vdW-DF-cx predicts that elpasolite YNaRb2F6 (#225) (remark: doubtful) has a hole eff. mass (directional harmonic avg.) of 4.517 mₑ.
mBJ gives GeSiO4 (#4) (under uniaxial strain of +1.6% in the [001] direction) (remark: doubtful) a hole eff. mass (directional harmonic avg.) of 3.734 mₑ.
PW91 gives ScInN2 (R-3m) (remark: doubtful) a hole eff. mass (directional harmonic avg.) of 0.427 mₑ.
DFT-PBE gives AlGa2InO6 (#146) (+3% equibiaxial strain in (0001), other strain components zero) (remark: doubtful) a hole eff. mass (directional harmonic avg.) of 1.633 mₑ.
DFT-PBE gives NbVLi2O6 (#148) (remark: doubtful) a hole eff. mass (directional harmonic avg.) of 2.083 mₑ.
DFT (LDA) predicts that Ga4Se3S (P3m1) (-4.5% biaxial strain in the (0001) plane, other dimensions held) has a hole eff. mass (directional harmonic avg.) of 0.326 mₑ.
DFT-PBEsol predicts that AlInN2 (#156) ((0001) in-plane biaxial strain of +0.5%) has a hole eff. mass (directional harmonic avg.) of 0.403 mₑ, a strain energy per atom of 0.680 meV/atom and an avg. in-plane stress (+ = tension) of 1.579 GPa.
In the lab, unstrained ZnSiP2 (I-42d) shows a hole mass of 0.4 m_e (300 K, Hall effect). DFT-PBEsol predicts that chalcopyrite ZnSiP2 (#122) (lattice fixed to that of ZnGeP2) has a hole eff. mass (directional harmonic avg.) of 0.257 mₑ.